Simulation summary

Formula	Case	Method	Remark	Isotropic ¹⁷O hyperfine coupling [MHz]	Principal ¹⁷O hyperfine value (smallest in size) [MHz]	Principal ¹⁷O hyperfine value (middle in size) [MHz]	Principal ¹⁷O hyperfine value (largest in size) [MHz]
amorphous InGaZnO$_4$ quenched at 270 K/ps	O atom (neighbours Ga at 1.86 Å (which has 4 O), In at 2.14 Å (4 O), In at 2.14 Å (5 O); 2.61 Å from the defect) at an O vacancy (charge +1; the missing O was bonded to 2 In, 1 Ga and 1 Zn; nearest metals Ga at 1.9 Å, Zn at 2.0 Å, In at 2.2 Å, In at 2.3 Å and Ga at 3.7 Å)	HSE06 on r2SCAN geometries	not checked against measurements; a learned potential made the glass; it may ionize in a larger cell; this form is never the stable one in HSE06	-146	-139	-142	-156